First-principles data

formula; space group; case; method; remark; result
GeSi2C2Sn; P3m1; -; PBE; -; formation energy 0.40 eV per atom
SnGeSi4O12; C2; -; PBE; -; theoretical band gap 3.67 eV
TiTaAl6; P4/mmm; neutral vacant Al site (next to 8 Al and 4 Ta), 32-atom supercell; TPSS; -; density of states within about 0.4 eV of the Fermi level 0.433 states/eV per atom
Pt3NiSiGe3; Pm; -; WC; doubtful: it includes the strain energy of another functional's geometry; formation energy -0.52 eV per atom
CdCl2-type CdBr2; R-3m; -; CHGNet 0.3.0+D3(BJ) (machine-learned potential); -; volume 29.6 Å³ per atom
Ga3PAs2; Cm; Ge on the P site, 1-in-6 replacement; PET-OMat-S (machine-learned potential); -; substitution energy 1.10 eV
Al4B4P5N3; Imm2; -; PBE+D3(BJ); doubtful: the cell and its end members may not have kept one structure; energy of mixing from AlBN2 and AlBP2 in the Imm2 structure 103.0 meV/atom
RuCu2; I4/mmm; (001) slab, film 5.8 angstroms in thickness; PBEsol; -; density of states within about 0.2 eV of the Fermi level 0.891 states/eV per atom
PdNi; P-6m2; (11-20) slab, film 6.6 angstroms in thickness; PBEsol; -; "mean distance to the nearest neighbour 2.432 Å; distance between the film's outermost nuclei 5.384 Å; shortest distance between two atoms 2.321 Å"
antifluorite diberyllium boride; Fm-3m; -; r2SCAN; -; "density of states within about 0.2 eV of the Fermi level 0.236 states/eV per atom; mean Fermi velocity 10.21 10⁵ m/s"
Zn5S2Se2Te; Imm2; (010) slab, film 6.0 angstroms in thickness; r2SCAN; doubtful: the cells may differ in a second way, such as a distortion that only some of them made, so their differences needn't come from the stated change; theoretical band gap 1.83 eV
NiSi2 (nickel disilicide); -; (111)-oriented film, t ≈ 12 Å, outermost Si atoms replaced with V; PBE; -; work function 3.88 eV
Cd2GaTaP4; Pmm2; -; PBE0; -; "theoretical widest gap near the Fermi level 1.333 eV; theoretical gap between filled and empty levels 1.333 eV"
Ga2Al3As2Sb3; Cm; (010) surface, 8.5 Å film; PBE; -; surface energy 0.53 J/m²
SiSeS; Pban; Br substituting for Se, 1 in 16; HSEsol; -; "theoretical gap between filled and empty levels 1.578 eV; net spin moment of the cell 1 μB; largest spin moment on one atom 0.245 μB"
B2 TiRu; Pm-3m; -; PBE; -; density of states within about 0.2 eV of the Fermi level 0.265 states/eV per atom
TiMoN2; P-3m1; -; PBE; -; "density of states within about 0.2 eV of the Fermi level 0.272 states/eV per atom; mean Fermi velocity 3.646 10⁵ m/s"
MgZn3O4; P3m1; (11-20) surface, 8.1 Å film; PBEsol; -; "mean distance to the nearest neighbour 1.922 Å; distance between the film's outermost nuclei 6.550 Å; shortest distance between two atoms 1.857 Å"
Ti2WMoSi4; Pmm2; Hf on the Ti site (next to 6 Si, 2 Ti and 4 W), 1-in-8 replacement; MACE-MPA-0 (machine-learned potential); -; substitution energy 0.13 eV
HfTiSn2S8; P1; Bi on the Sn site (site 2 of 2), 1-in-4 replacement; optB88-vdW; -; substitution energy 0.58 eV
Sc2In; P63/mmc; (11-20) surface, 10.0 Å film; PBEsol; -; work function 3.84 eV
LiMgOs2O6; R32; -; PBE; -; volume 10.5 Å³ per atom
WRh3; P63/mmc; neutral vacant W site, 24-atom supercell at +1% (0001) epitaxial strain; PW91; -; density of states within about 0.4 eV of the Fermi level 0.901 states/eV per atom
La2NP; R-3m; Ca on the La site, 1-in-14 replacement; WC; -; density of states within about 0.4 eV of the Fermi level 0.261 states/eV per atom